Computed values

compound & space group & case & theory & density of states within about 0.4 eV of the Fermi level [states/eV per atom] & energy relative to the unstrained cell [meV/atom] & mean in-plane stress, positive in tension [GPa] \\
\hline
W2MoVS8 & Pmm2 & -0.75% biaxial strain in the (010) plane & GFN1-xTB (tight binding) & 0.372 & 0.979 & -1.391 \\